Relaxed structures from a DFT study of interstitial Li in Ga3AlP4 (P-43m)

They can include metastable forms and reference structures, such as a clean host or a free molecule. Learned potentials proposed many of the starting structures, and made any amorphous part.

A periodic cell (Al6Ga18LiP24, charge +1), relaxed in r2SCAN:
49
Lattice="-5.4595 -5.4595 5.4595 -5.4595 5.4595 5.4595 -5.4595 0 -10.9189" pbc="T T T"
P -6.842 1.356 -6.821
Ga -8.192 -2.728 -5.523
Al -5.437 0.025 -5.481
Ga -8.199 2.732 -5.465
P -9.57 -4.108 -4.111
P -6.809 -1.349 -4.111
P -9.566 1.373 -4.105
P -4.096 1.357 -4.077
Ga -10.985 -2.727 -2.733
Li -8.181 -2.744 -2.721
Ga -2.717 -0.003 -2.723
Ga -8.189 0.064 -2.732
Ga -10.922 2.734 -2.738
P -4.08 -1.358 -1.355
P -9.57 -1.348 -1.351
P -12.279 1.357 -1.383
P -6.813 1.373 -1.357
P -9.56 4.08 -1.358
Al -10.938 0.026 0.021
Al -5.456 -0.001 0.001
Ga -8.178 2.732 0.002
Ga -8.187 -2.727 0.062
P -12.275 -1.38 1.354
P -6.814 -1.357 1.375
P -1.367 -1.365 1.366
P -9.532 1.357 1.361
P -4.098 1.366 1.361
P -6.824 4.093 1.369
Ga -10.914 -2.726 2.736
Ga -5.458 -2.736 2.729
Ga -13.648 -0.061 2.727
Ga -8.179 -0.002 2.742
Ga -2.737 0 2.716
Ga -10.852 2.732 2.729
Ga -5.458 2.727 2.728
P -6.824 -4.089 4.095
P -9.549 -1.366 4.092
P -4.103 -1.356 4.082
P -12.265 1.349 4.11
P -6.819 1.368 4.094
P -4.093 4.093 4.089
Al -5.482 5.436 5.435
Ga -8.195 -2.736 5.457
Al -10.893 -0.023 5.483
Al -5.463 -0.001 5.455
Ga -8.181 2.724 5.459
P -6.839 -1.357 6.812
P -9.552 1.371 6.822
Ga -8.2 -0.002 8.182

A periodic cell (Al6Ga18LiP24, charge +1), relaxed in r2SCAN with forces of up to 0.10 eV/Å left:
49
Lattice="-5.4595 -5.4595 5.4595 -5.4595 5.4595 5.4595 -5.4595 0 -10.9189" pbc="T T T"
P -6.874 1.357 -6.839
Ga -8.237 -2.745 -5.477
Al -5.514 -0.009 -5.482
Ga -8.239 2.715 -5.478
P -9.606 -4.097 -4.112
P -6.882 -1.368 -4.12
P -9.599 1.359 -4.108
P -4.154 1.356 -4.112
Ga -5.51 -2.737 -2.797
Ga -8.243 -0.009 -2.753
Ga -2.759 0.02 -2.773
Ga -5.519 2.725 -2.755
Ga -10.975 -2.744 -2.745
Ga -10.965 2.714 -2.746
P -9.613 -1.365 -1.392
P -4.134 -1.35 -1.391
P -12.332 1.36 -1.381
P -6.883 1.366 -1.395
P -9.612 4.079 -1.374
Li -5.525 -2.751 0.006
Ga -8.287 -2.729 -0.03
Al -10.977 -0.012 -0.021
Al -0.044 -0.011 -0.009
Al -5.51 0.056 -0.012
Ga -8.24 2.719 -0.024
P -12.337 -1.375 1.34
P -9.602 1.351 1.335
P -1.406 -1.367 1.362
P -6.893 -1.344 1.365
P -4.133 1.367 1.362
P -6.884 4.066 1.361
Ga -13.74 -0.049 2.681
Ga -8.268 0.023 2.745
Ga -2.774 -0.008 2.719
Ga -5.501 2.723 2.722
Ga -5.509 -2.734 2.772
P -6.879 -4.109 4.093
P -9.596 -1.394 4.071
P -4.133 -1.366 4.088
P -12.343 1.328 4.058
P -6.857 1.347 4.079
P -4.147 4.085 4.086
Al -10.971 -0.073 5.446
Ga -8.191 2.721 5.45
Ga -8.234 -2.738 5.453
Al -5.499 -0.009 5.456
P -6.868 -1.375 6.806
P -9.592 1.33 6.828
Ga -8.209 -0.042 8.203

A periodic cell (Al6Ga18LiP24, charge +1), relaxed in r2SCAN:
49
Lattice="-5.4595 -5.4595 5.4595 -5.4595 5.4595 5.4595 -5.4595 0 -10.9189" pbc="T T T"
Al -5.454 0.007 -10.839
P -6.828 -1.362 -9.513
Ga -8.187 0.014 -8.159
P -9.543 -1.35 -6.796
P -6.817 1.375 -6.81
P -9.539 4.083 -6.783
Ga -8.182 -2.718 -5.437
Al -10.909 0.014 -5.437
Al -5.461 0.006 -5.444
Ga -8.154 2.711 -5.407
P -9.54 -4.076 -4.065
P -12.265 -1.36 -4.076
P -6.823 -1.35 -4.08
P -9.553 1.374 -4.07
Ga -10.906 -2.72 -2.701
Ga -5.465 -2.72 -2.727
Ga -13.592 0.012 -2.705
Ga -8.186 0.005 -2.712
Ga -2.781 0.015 -2.717
Ga -10.909 2.735 -2.703
Ga -5.463 2.734 -2.721
P -6.829 -4.074 -1.362
P -4.105 -1.362 -1.351
P -6.817 1.371 -1.355
P -9.553 4.111 -1.35
P -9.548 -1.352 -1.345
P -12.271 1.382 -1.335
Ga -8.186 -2.717 0.011
Al -10.91 0.007 0.019
Al -5.461 0.009 0.012
Ga -8.213 2.713 -0.018
P -9.558 -4.076 1.367
P -12.277 -1.348 1.386
P -6.828 -1.35 1.373
P -9.552 1.377 1.383
P -4.085 1.36 1.376
P -6.834 4.093 1.357
Ga -5.457 -2.67 2.75
Ga -13.646 0.009 2.746
Ga -8.188 0.012 2.736
Ga -5.46 2.688 2.742
P -6.838 -4.07 4.139
P -9.545 -1.365 4.092
P -6.828 1.36 4.115
Al -10.914 0.014 5.412
Ga -8.156 2.773 5.447
Ga -8.21 -2.689 5.505
P -9.531 1.392 6.816
Li -10.908 0.021 8.192

A periodic cell (Al12Ga36LiP48, charge +1), relaxed in r2SCAN:
97
Lattice="5.4595 10.9189 5.4595 5.4595 5.4595 -10.9189 -5.4595 10.9189 -5.4595" pbc="T T T"
Li 2.734 19.1 -13.642
P 1.355 15.002 -12.278
Ga 2.732 13.641 -10.915
Al -0.003 16.373 -10.916
Al 5.488 16.351 -10.888
Ga 2.73 19.109 -10.847
P 4.079 9.565 -9.563
P 1.36 12.286 -9.558
P -1.368 15.017 -9.554
P 4.091 15.011 -9.551
P 1.352 17.736 -9.544
P 4.101 20.484 -9.54
Ga 0 8.19 -8.19
Ga 5.389 8.19 -8.189
Ga 2.721 10.927 -8.186
Ga 0.003 13.653 -8.195
Ga 5.458 13.653 -8.179
Ga 2.738 16.382 -8.183
Ga 5.463 19.106 -8.18
Ga 2.727 21.846 -8.18
Ga 5.451 24.559 -8.192
P 4.084 6.817 -6.814
P 1.364 9.557 -6.826
P 6.809 9.572 -6.81
P -1.355 12.277 -6.834
P 4.091 12.288 -6.823
P 1.366 15.017 -6.83
P 6.824 15.018 -6.823
P 4.098 17.744 -6.82
P 1.365 20.477 -6.825
P 6.823 20.478 -6.825
P 4.095 23.205 -6.819
Ga 2.727 2.73 -5.458
Ga 2.722 8.194 -5.456
Al 0.001 10.914 -5.461
Ga -2.731 13.649 -5.528
Ga 2.733 13.659 -5.459
Ga 8.181 13.651 -5.455
Al 0.026 16.404 -5.482
Al 5.46 16.378 -5.456
Ga 2.735 19.115 -5.462
Ga 8.18 19.105 -5.465
Al 5.457 21.835 -5.459
Al 5.436 10.944 -5.432
P 1.361 6.826 -4.099
P -1.36 9.542 -4.103
P 4.088 9.557 -4.092
P -4.114 12.27 -4.113
P 1.374 12.276 -4.107
P 6.821 12.289 -4.089
P -1.351 15.031 -4.109
P 4.093 15.018 -4.094
P 9.549 15.014 -4.092
P 1.369 17.749 -4.097
P 6.822 17.746 -4.097
P 4.095 20.476 -4.093
Ga -2.732 5.461 -2.73
Ga 2.732 5.467 -2.736
Ga 0.004 8.182 -2.727
Ga 5.458 8.199 -2.725
Ga -2.729 10.852 -2.728
Ga 2.734 10.922 -2.719
Ga 0.07 13.649 -2.727
Ga 5.456 13.655 -2.723
Ga 2.738 16.387 -2.732
Ga 8.18 16.378 -2.732
Ga 0.003 19.111 -2.736
Ga 2.726 21.837 -2.737
P 1.355 4.105 -1.38
P -1.364 6.824 -1.365
P 4.095 6.828 -1.367
P 1.366 9.552 -1.367
P 4.098 12.285 -1.361
P 1.378 15.025 -1.358
P 6.825 15.017 -1.364
P 4.099 17.745 -1.364
P -1.353 17.756 -1.352
P 1.366 20.474 -1.369
P -1.344 12.267 -1.343
Al -0.004 5.459 -0.002
Ga 2.738 8.194 0.001
Al 5.462 10.918 0.001
Ga 2.738 13.647 0.004
Al 0.003 16.377 0.005
Al 5.459 16.375 -0.001
Ga 2.725 19.099 -0.007
P 1.352 6.838 1.353
P 4.096 9.559 1.366
P 1.366 12.291 1.367
P 6.821 12.287 1.363
P 4.092 15.019 1.364
P 1.362 17.745 1.362
Ga 2.73 5.532 2.731
Ga 2.73 10.918 2.731
Ga 5.453 13.646 2.721
P 4.093 12.289 4.094
Al 5.433 10.892 5.434

A periodic cell (Al6Ga18LiP24, charge +1), relaxed in r2SCAN with forces of up to 0.14 eV/Å left:
49
Lattice="-5.4595 -5.4595 5.4595 -5.4595 5.4595 5.4595 -5.4595 0 -10.9189" pbc="T T T"
Ga -8.077 -0.074 -8.257
Li -9.507 1.367 -6.865
P -9.529 -1.329 -6.805
P -6.803 1.361 -6.8
Al -10.884 -5.431 -5.453
Ga -8.156 -2.706 -5.437
Al -10.97 -0.064 -5.36
Al -5.432 -0.004 -5.432
Ga -8.085 2.815 -5.366
P -9.525 -4.076 -4.08
P -6.792 -1.359 -4.073
P -9.519 1.367 -4.096
P -12.213 4.061 -4.127
P -12.302 -1.397 -4.033
Ga -10.888 -2.732 -2.697
Ga -13.631 0.023 -2.702
Ga -8.151 0 -2.717
Ga -2.723 0.035 -2.712
Ga -10.879 2.724 -2.711
P -6.796 -4.063 -1.35
P -9.531 -1.351 -1.352
P -6.797 1.379 -1.354
P -9.531 4.109 -1.363
P -14.988 -1.362 -1.345
P -4.063 -1.35 -1.349
P -12.26 1.381 -1.347
Ga -8.164 -2.712 0.014
Al -10.874 0.032 0.011
Al -5.444 0.003 0.013
Ga -8.176 2.735 -0.004
P -6.843 4.154 1.335
P -9.535 -4.071 1.372
P -6.799 -1.356 1.375
P -12.216 -1.31 1.42
P -9.514 1.383 1.387
P -4.076 1.367 1.39
Ga -5.437 -2.705 2.738
Ga -8.153 0.001 2.736
Ga -10.884 2.744 2.744
Ga -5.514 2.826 2.665
Ga -10.876 -2.72 2.762
Ga -13.623 0.034 2.758
P -6.795 -4.076 4.106
P -9.52 -1.345 4.12
P -6.774 1.368 4.105
Ga -8.175 -2.732 5.47
Al -10.887 0.036 5.461
Ga -8.17 2.725 5.457
P -9.526 1.381 6.845

A periodic cell (Al6Ga18LiP24, charge +1), relaxed in HSE06:
49
Lattice="-5.4595 -5.4595 5.4595 -5.4595 5.4595 5.4595 -5.4595 0 -10.9189" pbc="T T T"
P -6.842 1.356 -6.821
Ga -8.192 -2.728 -5.523
Al -5.437 0.025 -5.481
Ga -8.199 2.732 -5.465
P -9.57 -4.108 -4.111
P -6.809 -1.349 -4.111
P -9.566 1.373 -4.105
P -4.096 1.357 -4.077
Ga -10.985 -2.727 -2.733
Li -8.181 -2.744 -2.721
Ga -2.717 -0.003 -2.723
Ga -8.189 0.064 -2.732
Ga -10.922 2.734 -2.738
P -4.08 -1.358 -1.355
P -9.57 -1.348 -1.351
P -12.279 1.357 -1.383
P -6.813 1.373 -1.357
P -9.56 4.08 -1.358
Al -10.938 0.026 0.021
Al -5.456 -0.001 0.001
Ga -8.178 2.732 0.002
Ga -8.187 -2.727 0.062
P -12.275 -1.38 1.354
P -6.814 -1.357 1.375
P -1.367 -1.365 1.366
P -9.532 1.357 1.361
P -4.098 1.366 1.361
P -6.824 4.093 1.369
Ga -10.914 -2.726 2.736
Ga -5.458 -2.736 2.729
Ga -13.648 -0.061 2.727
Ga -8.179 -0.002 2.742
Ga -2.737 0 2.716
Ga -10.852 2.732 2.729
Ga -5.458 2.727 2.728
P -6.824 -4.089 4.095
P -9.549 -1.366 4.092
P -4.103 -1.356 4.082
P -12.265 1.349 4.11
P -6.819 1.368 4.094
P -4.093 4.093 4.089
Al -5.482 5.436 5.435
Ga -8.195 -2.736 5.457
Al -10.893 -0.023 5.483
Al -5.463 -0.001 5.455
Ga -8.181 2.724 5.459
P -6.839 -1.357 6.812
P -9.552 1.371 6.822
Ga -8.2 -0.002 8.182

A periodic cell (Al6Ga18LiP24, net moment 1 μB), relaxed in HSE06:
49
Lattice="-5.4595 -5.4595 5.4595 -5.4595 5.4595 5.4595 -5.4595 0 -10.9189" pbc="T T T"
P -6.835 1.356 -6.821
Ga -8.192 -2.719 -5.523
Al -10.913 0.005 -5.454
Al -5.443 0.012 -5.477
Ga -8.197 2.741 -5.471
P -9.565 -4.11 -4.107
P -6.81 -1.343 -4.108
P -9.559 1.379 -4.103
P -4.1 1.356 -4.086
Ga -10.983 -2.719 -2.736
Li -8.182 -2.74 -2.723
Ga -2.721 0.001 -2.73
Ga -8.189 0.057 -2.731
Ga -10.925 2.742 -2.739
P -9.569 -1.344 -1.351
P -12.276 1.357 -1.376
P -6.814 1.378 -1.36
P -9.564 4.085 -1.352
P -4.078 -1.357 -1.348
Al -10.937 0.011 0.016
Al -5.463 0.005 -0.006
Ga -8.177 2.741 0.006
Ga -8.184 -2.72 0.061
P -12.275 -1.373 1.354
P -6.808 -1.356 1.374
P -1.369 -1.365 1.359
P -9.542 1.356 1.355
P -4.101 1.36 1.361
P -6.815 4.093 1.371
Ga -10.91 -2.717 2.735
Ga -5.46 -2.749 2.729
Ga -13.649 -0.073 2.73
Ga -8.184 0.004 2.735
Ga -2.733 0.002 2.72
Ga -10.851 2.741 2.732
Ga -5.46 2.708 2.73
P -6.82 -4.098 4.099
P -9.546 -1.364 4.097
P -4.109 -1.356 4.082
P -12.267 1.348 4.104
P -6.82 1.359 4.102
P -4.1 4.094 4.085
Al -5.473 5.44 5.444
Ga -8.195 -2.752 5.455
Al -10.902 -0.019 5.473
Ga -8.184 2.708 5.462
P -6.837 -1.358 6.803
P -9.559 1.362 6.823
Ga -8.193 0 8.185

A periodic cell (Al6Ga18LiP24, charge +1), relaxed in DD-RSH-CAM:
49
Lattice="-5.4595 -5.4595 5.4595 -5.4595 5.4595 5.4595 -5.4595 0 -10.9189" pbc="T T T"
P -6.837 1.35 -6.817
Ga -8.191 -2.728 -5.527
Al -5.44 0.019 -5.479
Ga -8.199 2.732 -5.47
P -9.568 -4.109 -4.11
P -6.806 -1.351 -4.111
P -9.566 1.372 -4.108
P -4.103 1.351 -4.083
Ga -10.987 -2.728 -2.734
Li -8.182 -2.742 -2.723
Ga -2.717 -0.003 -2.724
Ga -8.188 0.064 -2.732
Ga -10.925 2.733 -2.739
P -9.57 -1.351 -1.35
P -12.275 1.351 -1.378
P -6.81 1.371 -1.353
P -9.564 4.079 -1.352
P -4.083 -1.352 -1.347
Al -10.938 0.019 0.017
Al -5.454 0.003 0.003
Ga -8.177 2.732 0.007
Ga -8.187 -2.729 0.065
P -12.272 -1.38 1.351
P -6.81 -1.351 1.37
P -1.363 -1.359 1.362
P -9.541 1.35 1.354
P -4.1 1.365 1.36
P -6.818 4.1 1.365
Ga -10.911 -2.727 2.737
Ga -5.459 -2.735 2.728
Ga -13.648 -0.066 2.729
Ga -8.18 0 2.74
Ga -2.738 -0.002 2.716
Ga -10.847 2.732 2.731
Ga -5.458 2.727 2.729
P -6.819 -4.093 4.098
P -9.555 -1.358 4.096
P -4.109 -1.352 4.087
P -12.265 1.349 4.108
P -6.816 1.364 4.099
Al -5.48 5.441 5.438
Ga -8.196 -2.735 5.454
Al -10.895 -0.018 5.481
Al -5.462 0.003 5.456
Ga -8.181 2.724 5.461
P -6.833 -1.354 6.805
P -9.556 1.367 6.82
Ga -8.198 -0.004 8.181
P -9.559 -1.359 9.552

A periodic cell (Al6Ga18LiP24, net moment 1 μB), relaxed in DD-RSH-CAM:
49
Lattice="-5.4595 -5.4595 5.4595 -5.4595 5.4595 5.4595 -5.4595 0 -10.9189" pbc="T T T"
P -6.816 -1.356 -9.552
P -6.839 1.345 -6.818
Ga -8.19 -2.739 -5.525
Al -5.438 0.027 -5.479
Ga -8.197 2.719 -5.467
P -9.573 -4.112 -4.111
P -6.804 -1.355 -4.114
P -4.101 1.346 -4.081
P -9.572 1.366 -4.111
Ga -10.986 -2.739 -2.731
Li -8.182 -2.745 -2.724
Ga -2.714 -0.009 -2.72
Ga -8.187 0.072 -2.732
Ga -10.924 2.72 -2.735
Ga -5.454 2.722 -2.725
P -15.014 -1.356 -1.358
P -9.571 -1.353 -1.35
P -12.278 1.346 -1.378
P -9.564 4.075 -1.354
P -4.09 -1.348 -1.35
P -6.806 1.366 -1.349
Al -10.937 0.028 0.018
Al -5.447 0.001 0.011
Ga -8.181 2.721 0.005
Ga -8.19 -2.738 0.063
P -12.269 -1.386 1.347
P -6.814 -1.347 1.365
P -9.54 1.345 1.357
P -4.096 1.373 1.359
P -6.823 4.103 1.358
Ga -5.457 -2.717 2.726
Ga -13.646 -0.058 2.727
Ga -8.176 -0.006 2.745
Ga -2.743 -0.006 2.713
Ga -10.849 2.723 2.729
Ga -5.456 2.747 2.727
P -6.818 -4.086 4.094
P -9.562 -1.354 4.093
P -4.107 -1.348 4.094
P -12.263 1.347 4.112
P -6.816 1.373 4.094
Al -5.472 0.001 5.448
Al -5.487 5.441 5.432
Ga -8.194 -2.716 5.452
Al -10.89 -0.019 5.487
Ga -8.179 2.743 5.46
P -6.828 -1.35 6.81
P -9.553 1.374 6.819
Ga -8.204 -0.008 8.177
